formula  system  functional  remark  initial-state Ga 1s binding-energy shift (relative to its element's mean in the defect-free film) [eV]  initial-state Ga 1s binding-energy shift (relative to the same atom without the defect) [eV]
amorphous Ga-Zn-O with Ga:Zn = 2:1  Ga atom (bonded to 4 O; 3.07 Å from the defect) at an O vacancy (charge +2; the missing O was bonded to 2 Ga and 1 Zn; nearest metals Zn at 1.7 Å, Ga at 2.2 Å, Ga at 2.6 Å, Ga at 3.1 Å and Zn at 3.1 Å)  DFT-r2SCAN  not checked against measurements; a learned potential made the glass; includes a lasting rearrangement of the glass; without the cell's charged background, about 0.2 eV higher per unit of positive charge; with the core hole its sign may differ  -0.04  -0.35
amorphous indium gallium zinc oxide with an atomic ratio of In:Ga:Zn = 3:2:1  Ga atom (bonded to 4 O; 3.95 Å from the defect) at an O vacancy (charge +2; the missing O was bonded to 1 In, 1 Ga and 2 Zn; nearest metals In at 2.2 Å, Zn at 2.3 Å, Ga at 2.5 Å, Zn at 2.6 Å and In at 3.6 Å)  DFT-r2SCAN  not checked against measurements; a learned potential made the glass; includes a lasting rearrangement of the glass; without the cell's charged background, about 0.2 eV higher per unit of positive charge; with the core hole its sign may differ  0.48  0.27
Ga₂O₃ (amorphous)  Ga atom (bonded to 5 O; 2.70 Å from the defect) at interstitial H (charge -1; as a hydroxyl; nearest metals Ga at 2.4 Å, Ga at 2.5 Å, Ga at 2.7 Å, Ga at 2.9 Å and Ga at 3.2 Å)  DFT-r2SCAN  not checked against measurements; a learned potential made the glass; metals trap two of the electrons; includes a lasting rearrangement of the glass; without the cell's charged background, about 0.2 eV higher per unit of positive charge; with the core hole its sign may differ  0.13  -0.30
amorphous In-Ga-O with In:Ga = 1:5  Ga atom (bonded to 5 O; 2.76 Å from the defect) (the lower in shift of 2 such) at interstitial H (charge -1; as a hydroxyl; nearest metals Ga at 2.6 Å, Ga at 2.6 Å, Ga at 2.8 Å, Ga at 2.8 Å and In at 3.0 Å)  DFT-r2SCAN  not checked against measurements; a learned potential made the glass; the structure isn't a minimum in HSE06; metals trap two of the electrons, and in HSE06 such forms are almost never as stable as charge +1; includes a lasting rearrangement of the glass; without the cell's charged background, about 0.2 eV higher per unit of positive charge; with the core hole its sign may differ  -0.03  0.39